{"formula": "amorphous-phase InGaZnO4", "case": "O atom (neighbours Ga at 1.82 Å (which has 4 O), Zn at 1.93 Å (4 O), In at 2.11 Å (5 O)), pristine, quenched model 4", "xc": "r²SCAN", "remark": "not checked against measurements; a learned potential made the glass", "initial-state chemical shift of the O 1s binding energy from its mean in the defect-free film [eV]": -0.17}